Simulation summary

According to hybrid DFT (HSE06), Ni substituting for Al (11-fold site) in ZrPdAl5 in P4/mmm (1 in 20) has a density of states within about 0.4 eV of the Fermi level of 0.254 states/eV per atom.

At the hybrid DFT (HSE06) level, a neutral vacant molybdenum site in MoNb2N3 in P-6m2 (48-atom host supercell) shows a density of states within about 0.4 eV of the Fermi level of 0.241 states/eV per atom.

According to hybrid DFT (HSE06), CoRuMoTi3 in P4mm has a density of states within about 0.4 eV of the Fermi level of 0.545 states/eV per atom.

At the r2SCAN-L level, a neutral vacant aluminum site (site 3 of 5) in Al5Ag3 in P1 (32-atom host supercell) (remark: doubtful) shows a density of states within about 0.4 eV of the Fermi level of 0.342 states/eV per atom.

At the rev-vdW-DF2 level, a neutral vacant zinc site (site 3 of 3) in GaZn3Sr4 in Pmm2 (32-atom host supercell) shows a density of states within about 0.4 eV of the Fermi level of 0.821 states/eV per atom.

According to rVV10, substitutional sodium on the tellurium site in hexagonal gallium(II) telluride in P63/mmc (1 of 16 replaced) has a density of states within about 0.4 eV of the Fermi level of 0.143 states/eV per atom.

According to DFT (r2SCAN), As substituting for O in IrO2 in Pa-3 (1 in 16) has a density of states within about 0.4 eV of the Fermi level of 0.589 states/eV per atom.

At the DFT (PBEsol) level, substitutional copper on the rhodium site in Rh3Ti5 in Im-3m (1 of 12 replaced) shows a density of states within about 0.4 eV of the Fermi level of 1.062 states/eV per atom.

According to hybrid DFT (HSE06), a neutral platinum-on-hafnium antisite defect in PtV3Hf2 in R-3m (24-atom host supercell) has a density of states within about 0.4 eV of the Fermi level of 0.754 states/eV per atom.

According to HSEsol, Ga2Pt9Y in P4/mmm has a density of states within about 0.4 eV of the Fermi level of 0.457 states/eV per atom.

At the DFT (r2SCAN) level, Ta3Nb2N5 in P-6m2 shows a density of states within about 0.4 eV of the Fermi level of 0.079 states/eV per atom.

At the DFT (r2SCAN) level, a neutral vacant rhodium site in Pt3Rh2 in I4/mmm (45-atom host supercell) shows a density of states within about 0.4 eV of the Fermi level of 1.486 states/eV per atom.

According to DFT (r2SCAN), V2Nb2B3 in C2/m has a density of states within about 0.4 eV of the Fermi level of 0.416 states/eV per atom, a shear modulus (Hill average) of 127.1 GPa, a Young's modulus (Hill average) of 312.1 GPa, a Poisson's ratio (Hill average) of 0.228, a longitudinal speed of sound in a polycrystal of 7.638 km/s and a transverse speed of sound in a polycrystal of 4.535 km/s.

According to DFT-LDA, GaCu2AuMg4 in C2/m has a density of states within about 0.4 eV of the Fermi level of 0.288 states/eV per atom.

At the OFR2 level, CoPtCu5 in Cm shows a density of states within about 0.4 eV of the Fermi level of 0.491 states/eV per atom, a spin polarisation near the Fermi level of -32.15 % and a largest spin moment on one atom of 1.690 μB.

According to DFT (PBEsol), Co substituting for Pt (next to 4 Cu and 8 Pt) in WPt6Cu in P4/mmm (1 in 24) has a density of states within about 0.4 eV of the Fermi level of 0.739 states/eV per atom, a spin polarisation near the Fermi level of -13.39 %, a net spin moment of the cell of 2.432 μB and a largest spin moment on one atom of 1.869 μB.

At the DFT (PBEsol) level, Pt6YMg in P4/mmm shows a density of states within about 0.4 eV of the Fermi level of 0.717 states/eV per atom.

At the r2SCAN+SOC level, substitutional germanium on the silicon site in CoTaSi in Pnma (1 of 8 replaced) shows a density of states within about 0.4 eV of the Fermi level of 0.404 states/eV per atom.

According to optB88-vdW, substitutional aluminum on the tantalum site in ditantalum silicide in I4/mcm (1 of 16 replaced) has a density of states within about 0.4 eV of the Fermi level of 0.565 states/eV per atom.

According to DFT (PBEsol), Mn4FeNi5 in C2/m has a density of states within about 0.4 eV of the Fermi level of 0.996 states/eV per atom, a spin polarisation near the Fermi level of -54.92 % and a largest spin moment on one atom of 3.381 μB.

According to DFT (PBEsol), a neutral vacant niobium site in Nb2TiK3O9 in P-3m1 (30-atom host supercell) has a density of states within about 0.4 eV of the Fermi level of 0.386 states/eV per atom.

According to r2SCAN+SOC, substitutional vanadium on the tantalum site in FeTaAs in Pnma (1 of 8 replaced) has a density of states within about 0.4 eV of the Fermi level of 0.530 states/eV per atom.

At the DFT (PBEsol) level, Ga4IrCa in Pmma shows a density of states within about 0.4 eV of the Fermi level of 0.260 states/eV per atom, a shear modulus (Hill average) of 47.86 GPa, a Young's modulus (Hill average) of 121.8 GPa, a Poisson's ratio (Hill average) of 0.273, a longitudinal speed of sound in a polycrystal of 4.412 km/s and a transverse speed of sound in a polycrystal of 2.465 km/s.

At the HISS level, substitutional gallium on the copper site in L10 CuAu (1 of 16 replaced) (remark: doubtful: it relaxed to a cell whose proportions differ from the given one's by over 8%) shows a density of states within about 0.4 eV of the Fermi level of 0.224 states/eV per atom.